{"compound": "adsorbed Ta(CH₃C(CH₂)(CH₃)N) fragment on the Al-terminated (110) facet of Al₃Ta", "method": "rev-vdW-DF2", "nearest-neighbor distance from adsorbate Ta to surface Ta [Å]": 2.62, "closest Ta(ads)–Al(surf) contact [Å]": 2.73, "closest C(ads)–Al(surf) contact [Å]": 2.03, "closest N(ads)–Al(surf) contact [Å]": 1.97, "adsorbate C–C bond length [Å]": 1.54, "Ta–N bond distance in the adsorbate [Å]": 1.90}